Calculated properties

## F$_{12}$FeTa$_{2}$ in P$\bar{1}$
r²SCAN+U+rVV10 results
mean Bader basin volume (Fe): 9.5 Å³
mean Bader basin volume (Ta): 8.7 Å³
mean Bader basin volume (F): 14.4 Å³

## Cu$_{2}$K$_{2}$Te$_{4}$Th in C2/m
r²SCAN+rVV10 results
mean Bader basin volume (K): 22.4 Å³
mean Bader basin volume (Cu): 16.3 Å³
mean Bader basin volume (Th): 23.2 Å³
mean Bader basin volume (Te): 43.4 Å³

## vanadium ditelluride in P6$_{3}$/mmc
r²SCAN+rVV10 results
mean Bader basin volume (V): 11.6 Å³
mean Bader basin volume (Te): 32.7 Å³

## C4H10DyN3O12 in P-1
r²SCAN+rVV10 results
mean Bader basin volume (Dy): 12.9 Å³
mean Bader basin volume (C): 6.4 Å³
mean Bader basin volume (O): 15.6 Å³
mean Bader basin volume (N): 7.3 Å³
mean Bader basin volume (H): 3.3 Å³

## CaO$_{6}$Sr$_{2}$W in C2/m
DFT (r2SCAN) results
mean Bader basin volume (Sr): 16.9 Å³
mean Bader basin volume (Ca): 10.9 Å³
mean Bader basin volume (W): 8.5 Å³
mean Bader basin volume (O): 14.3 Å³

## Nb2Mn4Ga3C3 in C2/c
DFT (r2SCAN) results
mean Bader basin volume (Nb): 13.3 Å³
mean Bader basin volume (Mn): 10.1 Å³
mean Bader basin volume (Ga): 16.9 Å³
mean Bader basin volume (C): 10.4 Å³

## La5Cu4P4O4Cl2 in I4/mmm
DFT (r2SCAN) results
mean Bader basin volume (La): 19.3 Å³
mean Bader basin volume (Cu): 13.0 Å³
mean Bader basin volume (P): 20.9 Å³
mean Bader basin volume (O): 13.0 Å³
mean Bader basin volume (Cl): 26.7 Å³

## CuPtS$_{4}$Sn in Imma
DFT (r2SCAN) results
mean Bader basin volume (Cu): 14.7 Å³
mean Bader basin volume (Pt): 16.6 Å³
mean Bader basin volume (Sn): 14.6 Å³
mean Bader basin volume (S): 22.1 Å³

## Mg$_{2}$NpO$_{6}$Zn in R3
r²SCAN+U results
mean Bader basin volume (Mg): 4.8 Å³
mean Bader basin volume (Zn): 9.1 Å³
mean Bader basin volume (Np): 13.9 Å³
mean Bader basin volume (O): 13.6 Å³

## Al$_{2}$Fe$_{5}$V in I4/mmm
DFT (r2SCAN) results
mean Bader basin volume (V): 10.4 Å³
mean Bader basin volume (Fe): 14.5 Å³
mean Bader basin volume (Al): 8.5 Å³

## Mo$_{3}$W in Pm$\bar{3}$n
DFT (r2SCAN) results
mean Bader basin volume (W): 17.7 Å³
mean Bader basin volume (Mo): 15.3 Å³

## GaMn$_{5}$S$_{8}$ in F$\bar{4}$3m
DFT (r2SCAN) results
mean Bader basin volume (Mn): 10.9 Å³
mean Bader basin volume (Ga): 13.4 Å³
mean Bader basin volume (S): 24.5 Å³